1. hydroxylated monoclinic HfO2(-111), with 2.3 terminal OH and 2.3 bridging OH per nm², C atom (bonded to 3 H and Al) of intact adsorbed AlHMe2, coverage 0.76 per nm²: HSE06 ΔSCF on r2SCAN+rVV10 geometries (remark: not checked against measurements; a bond of the surface opens) core-level C 1s binding-energy shift (relative to C bonded to 3 H and Al in gaseous AlHMe2) -1.88 eV